Simulation summary

compound & case & theory & remark & result \\
\hline
gas-phase reaction TaF4(NEt2) → TaF4 + NEt2 & - & r²SCAN-D4//PBE0-D3(BJ) & not checked against measurements & bond dissociation energy at 298 K (as an enthalpy) 341.7 kJ/mol \\
gas-phase reaction Sr(NEtMe)2 → Sr(NEtMe) + NEtMe & - & ωB97M(2)//PBE0-D3(BJ) & not checked against measurements & bond dissociation energy at 298 K (as an enthalpy) 251.8 kJ/mol \\
gas-phase reaction Zn(allyl)Cl → ZnCl + allyl & - & CCSD(T)//PBE0-D3(BJ) & not checked against measurements; the program warned about an electronic state & bond dissociation energy at 298 K (as an enthalpy) 261.4 kJ/mol \\
gas-phase reaction Ru(dmae)2 → Ru(dmae) + dmae & dmae: 2-dimethylaminoethoxo & ωB97M(2)//PBE0-D3(BJ) & not checked against measurements; a ground state's spin is unsure & bond dissociation energy at 298 K (as an enthalpy) 519.0 kJ/mol \\
gas-phase reaction Sc(tBu)Cl2 → ScCl2 + tBu & - & PBE0-D3(BJ) & not checked against measurements & bond dissociation energy at 298 K (as an enthalpy) 240.6 kJ/mol; ΔS$_{rxn}$ at 298 K and 1 bar 178 J/(mol K) \\
the gas-phase reaction BHF2 → BHF + F & - & ωB97M(2)//PBE0-D3(BJ) & not checked against measurements & bond dissociation energy at 298 K (as an enthalpy) 718.3 kJ/mol \\
gas-phase reaction AsBr3 → AsBr2 + Br & - & ωB97M-V//PBE0-D3(BJ) & - & bond dissociation energy at 298 K (as an enthalpy) 233.6 kJ/mol; free energy change ΔG for the reaction at 298 K, 1 bar 192 kJ/mol; free energy change ΔG for the reaction at 500 K, 1 bar 164 kJ/mol; free energy change ΔG for the reaction at 700 K, 1 bar 135 kJ/mol \\
the gas-phase reaction InMe2(SiH3) → InMe(SiH3) + Me & - & ωB97M-V//PBE0-D3(BJ) & not checked against measurements & bond dissociation energy at 298 K (as an enthalpy) 265.5 kJ/mol; free energy change ΔG for the reaction at 298 K, 1 bar 225 kJ/mol; free energy change ΔG for the reaction at 500 K, 1 bar 195 kJ/mol; free energy change ΔG for the reaction at 700 K, 1 bar 165 kJ/mol \\